Computed values

compound, symmetry, case, functional, ionisation energy [eV]
Al₂In₂NP₃, P3m1, "(112̄0) facet, film thickness 3.8 Å", HSE12s, 6.26